Simulation summary

Te2SO7 (Pmn21) was studied in r²SCAN, of the electrons alone, at long wavelengths, where its refractive index equals 1.960 and its birefringence equals 0.028. Within r²SCAN, of the electrons alone, at long wavelengths, Ba2BC2N2(CN) (Cm) is found to have a refractive index of 2.291 and a birefringence of 0.849. RaMgAcTaO6 (P4_2/mmc) was studied in r²SCAN, of the electrons alone, where its refractive index equals 2.065 and its birefringence equals 0.005. Within r²SCAN, of the electrons alone, at long wavelengths, ThSeS (Pnma) is found to have a refractive index of 3.048 and a birefringence of 0.043.